Simulation summary

ωB97M-V//ωB97X-D3(BJ) run on gas-phase reaction SiCl₄ + N₂H₄ → SiCl₃NHNH₂ + HCl (remark: this method missed its lab check on activation energies) finished: ΔH‡ (298 K, singlet path, vs. separated reactants) = 54.4 kJ/mol
rev-vdW-DF2//r2SCAN+rVV10 run on restructured amorphous InGaZnO₄ surface bearing OH groups following uptake of 3.4 HCl per nm², 1.16 nm² surface cell (remark: a rebuilt layer, which a real surface needn't reach; one patch of a glass that a learned potential made) finished: modification-induced vacuum level shift, measured against the potential deep inside the slab = 1.20 eV
DFT-PBEsol run on trigonal Ta₂N (P3̄m1), random distribution of nitrogen vacancies, 3.0 defects per 100 lattice sites, i.e. 9% of the N sublattice finished: RMS atomic displacement from lattice sites = 0.04 Å, largest principal strain against the perfect crystal at equal volume (in any cell, uncertain by up to 2 points) = 1.1 %
LAK + Boltzmann transport run on D022 Al3Ti(112) with one adsorbed O atom per cell, periodic surface cell of 110 Å² (remark: the same calculation in r2SCAN missed its lab check on pure metals) finished: non-specularity 1 − p of electron scattering (0 if specular) = 0.800, dρ/d(1/t) per surface in the thick-film limit, averaged over transport directions = 20.21 μΩ cm nm, surface-scattering contribution to the resistivity–thickness product per surface, thick-film limit, current along [111̄] = 23.13 μΩ cm nm, surface-scattering contribution to the resistivity–thickness product per surface, thick-film limit, current along [11̄0] = 17.27 μΩ cm nm, effective diffuse-scattering area per defect = 12.1 Å², increase in ρt over the clean surface, normalized to 1 defect per nm² = 3.06 μΩ cm nm
r2SCAN+rVV10 run on Mg adatom on a free-standing 1H-WSe₂ monolayer with a V_Se2 column vacancy (top and bottom Se of the same column missing), at its landing site (remark: this method missed its lab check) finished: out-of-plane distance from the centre plane of the sheet = 2.18 Å
r2SCAN+rVV10//rev-vdW-DF2 run on I atom transfer from adsorbed SiF₂I to the Si-terminated TaSi₂(101̄2) surface, leaving SiF₂* (remark: the same calculation in rev-vdW-DF2 missed its lab check) finished: reaction barrier measured from the adsorbed reactant = 0.15 eV
rev-vdW-DF2//r2SCAN+rVV10 run on amorphous MoO₃ surface bearing 4.1 OH groups per square nanometer, a model of the native oxide on Mo metal, reaction O-[C6H11]* + HfCl4 → O-HfCl3* + [C6H11]Cl at a full inhibitor layer of 3-hexyne (bound by hexyne + H* → C6H11*; 2.7 per nm²), 1.46 nm² supercell (remark: not checked against measurements; one patch of a glass that a learned potential made; other bonds change too) finished: reaction energy from the separated reactants to the adsorbed products = -0.41 eV, reaction energy between isolated reactants and isolated products = -0.20 eV
LAK on r2SCAN geometries run on amorphous indium gallium zinc oxide with an atomic ratio of In:Ga:Zn = 2:1:1, H atom (neighbours Zn at 1.63 Å (which has 3 O), In at 2.09 Å (5 O); nearest O at 2.24 and 2.50 Å; H at 1.94 Å) with the most spin in its sphere at an O vacancy holding two H (charge +1; as two H on metals; the missing O was bonded to 1 In, 1 Ga and 1 Zn; nearest metals Zn at 1.7 Å, Ga at 2.0 Å, In at 2.3 Å, Ga at 2.8 Å and Zn at 3.6 Å) (remark: a learned potential made the glass; the structure isn't a minimum in HSE06; this form is never the stable one in HSE06) finished: integrated s spin density within the atom's PAW sphere = 0.166 electrons
PBE0-D3(BJ)//ωB97X-D3(BJ) run on gas-phase dissociative electron attachment e⁻ + TaCl4(dmp) → TaCl4⁻ + dmp, dmp: 3-dimethylaminopropyl (remark: not checked against measurements; a ground state's spin is unsure) finished: 0 K thermochemical limit for the reaction = 1.33 eV
a collision-limit estimate on CCSD(T)//PBE0-D3(BJ) run on the gas-phase reaction Hf(SiH3)4 → Hf(SiH3)3 + SiH3 (remark: not checked against measurements) finished: maximum possible log10 k∞ at 200 °C, k∞ in s⁻¹ = -9.8, maximum possible log10 k∞ at 300 °C, k∞ in s⁻¹ = -4.9, maximum possible log10 k∞ at 400 °C, k∞ in s⁻¹ = -1.5
ωB97X-D3(BJ) run on gaseous SnMe(OMe)2⁻, singlet, anion of: dimethoxo(methyl)tin finished: Sn(center)–C(ligand) distance = 2.213 Å, Sn(center)–O(ligand) distance = 2.071 Å, θ_min(C–Sn–O) = 90 °, maximum C-Sn-O angle = 96 °, O-Sn-O bond angle = 94 °
ωB97M-V//r2SCAN+rVV10 run on amorphous TiO₂ surface with an OH density of 4.1 nm⁻², tricarbonyl(trimethylenemethane)ruthenium adsorbed on a full inhibitor layer of ethanol (bound by EtOH + OH* → C2H5O* + H2O; 4.1 per nm²), less one molecule per cell,, 1.46 nm² supercell (remark: not checked against measurements; one patch of a glass that a learned potential made) finished: E_ads of the molecule (negative = bound) = -0.71 eV
r2SCAN on HSE06 geometries run on polar orthorhombic HfO₂ (Pca2₁), hydrogen-hydrogen pair (Hᵢ–Hᵢ), charge +1, spin 1/2, about C1 symmetry, nucleus: Hf with 7 O at 2.13 to 2.21 Å and 1 H at 2.45 Å, 2.59 Å from the atom with the most spin (remark: hardly checked against measurements for such a metal; this charge is never the stable one; the electron may be partly the host's own; the orbital term is left out, and may be large; the isotropic part lacks core polarization) finished: A_iso(¹⁷⁷Hf) = -5.22 MHz, ¹⁷⁷Hf dipolar HFC A_dip (A∥ = A_iso + 2A_dip) = 9.42 MHz
r2SCAN+rVV10 run on bare Ru(0001), reaction Ru(tmm)(CO)3 → Ru(tmm)(CO)2* + CO* (Ru(tmm)(CO)3 = tricarbonyl(trimethylenemethane)ruthenium) at a full inhibitor layer of butylamine (bound by BuNH2 → C4H10N* + ½ H2; 2.5 per nm²), less one molecule per cell,, 1.57 nm² cell finished: Bader partial charge on the reacting C atom in the transition-state structure = 0.75 e
RPBE//rev-vdW-DF2 run on the reaction CH3CHC* → CH2CHC* + H* on Si-terminated Mo3Si(110) finished: reaction barrier measured from the adsorbed reactant = 1.07 eV
DFT (r2SCAN) run on interstitial H near the interface of pseudomorphic Si0.75Ge0.25 on Si(001), 1.3 Å into the Si from interface 1, bonded to 2 Si at charge +1, bonded to 1 Si at charge -1 (remark: one site in one model; the same calculation in HSE06 missed its lab check) finished: effective Hubbard correlation energy U of the defect at charge 0 = -0.12 eV
rev-vdW-DF2 run on elementary step HCN* + * → CH* + N* on Ir(111) (remark: this method missed its lab check) finished: reaction barrier measured from the adsorbed reactant = 0.86 eV, saddle-point energy with respect to the gaseous reactant = -0.56 eV
r2SCAN on r2SCAN+rVV10 geometries run on 4H-SiC(0001), with one H on each top Si atom, reacted RuO4 (split into ORu (on C and Si) and 3 × OH (with H from the slab, on Si)), coverage 1.02 per nm² (remark: other products may be lower) finished: change in vacuum level on adsorption (after minus before) = 0.27 eV
r2SCAN+rVV10 run on S replacing one Sn atom in isolated 1L puckered SnS (remark: the same atoms are lower as another defect; one charge is never the lowest in HSE06 (negative U); such values missed their lab check) finished: trap level E_t − E_v (+/0) = -0.04 eV, trap depth E_c − E_t (+/0) = 1.91 eV, vacuum-referenced (+1/0) charge transition level = -4.99 eV, trap level E_t − E_v (0/−) = 0.75 eV, trap depth E_c − E_t (0/−) = 1.12 eV, vacuum-referenced (0/-1) charge transition level = -4.21 eV
optB88-vdW//rev-vdW-DF2 run on the reaction Mo(NH2)F5* → Mo(NH)F5* + H* on Mo/N-terminated β-Mo2N(001) (remark: this method puts whole depositions too far uphill) finished: reaction energy with each species adsorbed separately = 0.01 eV
DFT (r2SCAN) run on monoclinic ZrO₂, interstitial calcium (Caᵢ) diffusion, path: the lowest for long-range travel within one plane, charge +2 (remark: a rival form or path lies close; not checked against measurements) finished: diffusion barrier at -1.5% volume change under isotropic (hydrostatic) strain = 2.234 eV, diffusion barrier at +1.5% volume change under isotropic (hydrostatic) strain = 2.008 eV, migration energy at -2% biaxial strain in the (001) plane = 2.153 eV, migration energy at +2% biaxial strain in the (001) plane = 2.100 eV, activation energy for migration with uniaxial stress along [100] giving -1% strain = 2.156 eV, activation energy for migration with uniaxial stress along [100] giving +1% strain = 2.124 eV
r2SCAN+rVV10 run on aluminum-doped ZrO₂, monoclinic P21/c polymorph, 6.25% cation-site substitution, 1.56% of O sites vacant as compensation, polar-phase (001) in-plane lattice, ε_∥ = -1%, this phase in its lowest-energy epitaxial orientation, single quasirandom Zr₃₀Al₂O₆₃ supercell finished: mean Bader net atomic charge on aluminum = 2.59 e, mean Bader net atomic charge on zirconium = 2.67 e, mean Bader net atomic charge on oxygen = -1.36 e
r2SCAN+rVV10 run on amorphous SiO₂ surface with an OH density of 4.1 nm⁻², reaction O-[C5H13O2Si]* + Hf(OtBu)4 → O-Hf(OtBu)3* + [C5H13O2Si]OtBu (Hf(OtBu)4 = tetrakis(tert-butoxo)hafnium) at a full inhibitor layer of trimethoxy(propyl)silane (bound by Si(nPr)(OMe)3 + H* → SiC5H13O2* + CH4O; 2.8 per nm²), 1.45 nm² supercell (remark: not checked against measurements; from a constrained structure, not a true saddle; one patch of a glass that a learned potential made; the slab has a lower form) finished: E_TS relative to the separated reactants = 4.25 eV, surface reaction barrier starting from the adsorbed state = 5.14 eV
r2SCAN + Boltzmann transport run on antifluorite Rh₂As (remark: this method missed its lab check) finished: phonon-limited electron mean free path at 295 K, calculated as ρλ divided by the phonon-limited resistivity = 23.2 nm, electronic mean free path at 295 K, weighted by contribution to the current = 23.6 nm